crystal & space group & system & theory & remark & result & lab value \\
\hline
amorphous Ta3N5 & - & reaction Ta-N + HBr → Ta-Br + H-N of one molecule with one Ta-N bond, at one 1.9 Å bond picked for a low transition state, with the attacked Ta bonded to 6 N, and the leaving N to 2 Ta at an angle of 145° to the bond & PBE0-D3(BJ) on r2SCAN+rVV10 geometries & a learned potential made the glass; the molecule splits at another bond first; the attacked bond doesn't fully break & theoretical Eg(Γ) of the product cell 3.01 eV & - \\
non-crystalline In–Ga–Zn oxide with [In]:[Ga]:[Zn] = 5:1:6 & - & H atom (neighbours Ga at 1.62 Å (which has 3 O), In at 2.13 Å (3 O); nearest O at 2.74 and 2.82 Å) at an O vacancy holding one H (charge 0; as H on metal; the missing O was bonded to 1 In, 1 Ga and 1 Zn; nearest metals Ga at 2.0 Å, In at 2.1 Å, Zn at 2.5 Å, Zn at 3.3 Å and Zn at 3.7 Å) & LAK on r2SCAN geometries & a learned potential made the glass; it may ionize in a larger cell; this form is never the stable one in HSE06 & s-projected atomic spin population (PAW sphere) 0.023 electrons & - \\
cubic diamond (C) & - & substitutional Cr (CrC), net charge +1, 1 unpaired e⁻, 1E20 defects/cc, temperature 300 K, relaxation-time approx., free-carrier scattering omitted & r2SCAN + T-matrix and Boltzmann transport & this method missed its lab check on dopants that give free carriers; leaves out scattering by the defect's spin or reorientation; rough, as its electronic state depends on the k-points; sensitive to a small gap between the defect's levels & phonon frequency f_50 at 50% of the accumulated κph 9.2 THz; phonon mean free path at 50% cumulative thermal conductivity 170 nm & - \\
w-AlN & - & B-Zr pair (BAl–ZrAl), lowest-energy structure taken separately for each charge & HSE06 & not checked against measurements & change in defect formation energy at -1.5% volumetric strain under hydrostatic deformation, charge state +1, Fermi level at the VBM -43 meV; change in defect formation energy at +1.5% volumetric strain under hydrostatic deformation, charge state +1, Fermi level at the VBM 42 meV; strain-induced shift in formation energy under -2% in-plane biaxial strain on (001), q = +1, EF = E_VBM -165 meV; strain-induced shift in formation energy under +2% in-plane biaxial strain on (001), q = +1, EF = E_VBM 130 meV; formation energy at -1% strain under [100] uniaxial stress relative to the unstrained crystal, charge state +1, energetically most favourable orientation, Fermi level at the valence band maximum -40 meV; formation energy at +1% strain under [100] uniaxial stress relative to the unstrained crystal, charge state +1, energetically most favourable orientation, Fermi level at the valence band maximum 12 meV & - \\
bare TiN(111), ending in Ti & - & surface Ti atom (bonded to 3 N, and to O and Ru of the adsorbate; 0.2 Å above the adsorbate-free surface's top heavy atom) beside reacted RuO4 (split into Ru (on Ti) and 4 × O (on Ti)), coverage = 1.08/nm2 & r2SCAN+rVV10 & other products may be lower & minimum Ti–N bond length 2.09 Å; longest Ti-N bond distance 2.26 Å; Ti–O bond length to the adsorbate 2.00 Å; Ti–Ru bond length to the adsorbate 2.43 Å & - \\
decomposition of surface-bound HCOOH to surface-bound CHOH and O on Ir(211) with 1.8 coadsorbed CH2CHCH2 per nm² & - & supercell area of 1.09 nm² & RPBE//rev-vdW-DF2 & - & Ea from the adsorbed reactant 0.81 eV; reverse activation barrier from the separately adsorbed products 1.34 eV; ΔEa,app (covered − clean), with gas-phase reference states 0.20 eV & - \\
Al_Si near the SiO2/Al0.25Ga0.75N polar-face interfaces & - & 3.8 Å into the amorphous SiO2 from interface 2, the N face, (000-1), of Al0.25Ga0.75N against SiO2, at a site bonded to 4 O, Fermi level at the VBM of Al0.25Ga0.75N, against fcc Al and Si & r²SCAN & one site in one model; not checked against measurements & formation energy (q = -1) 2.33 eV & - \\
NbP & I4_1md & isostructural with NbAs & RPBE & - & unit cell dimension a 3.361 Å; unit-cell parameter c 11.487 Å & a = 3.334, c = 11.378 Å (β, NbAs type) \\
reaction AlH3(N(CH3)3)* → AlH2(N(CH3)3)* + H* on Al/Cu-terminated θ-CuAl2(101) & - & - & RPBE//rev-vdW-DF2 & the path may not begin at the reactant's pose; it probably has a faster way to split & Ea,app (from the gas-phase reactant) -0.08 eV & - \\
hydroxylated w-ZnO(0001) with a bridging OH coverage of 5.6 nm⁻² & - & surface Zn atom (bonded to 3 O, and to Zn of the adsorbate; 1.4 Å below the adsorbate-free surface's top heavy atom) beside intact adsorbed ZnEt2, coverage = 0.92/nm2 & r2SCAN ΔSCF on r2SCAN+rVV10 geometries & its lab check passed, but had no case like this; the slab has an unscreened polarization field; the slab's own field lowers the top's lines by roughly 0.2 eV against the substrate's; at best metastable, as a reacted form is lower; a bond of the surface opens & zinc 2p3/2 core-electron binding energy shift (ΔCEBE) from the same level in the substrate 0.56 eV; Zn 2p3/2 CLS in the initial-state approximation, relative to the substrate peak 0.68 eV & - \\
conversion of the ring species cyclo[C(CH2O)CHCHCHCH]* to cyclo[C(CHO)CHCHCHCH]* with release of H* onto Pt(111) & - & - & r2SCAN+rVV10//rev-vdW-DF2 & not checked against measurements & surface reaction energy ΔE, each adsorbate in its own cell -0.60 eV & - \\
free-standing (111) slab of polar orthorhombic (Pca21) Hf0.5Zr0.5O2 with 6 cation layers & - & polar axis c, Hf and Zr in alternate planes, with 1 × (OH⁻ added on the positive face and H⁺ added on the negative face), doped with 1 Ge for Hf per 45 Å² cell, dopants in the outermost cation layer at the polarization's positive face & PBEsol on r2SCAN+rVV10 geometries & the same calculation in r2SCAN+rVV10 missed its lab check & Ge dopant segregation energy referenced to the mid-film position, negative for favorable segregation -0.746 eV per Ge & - \\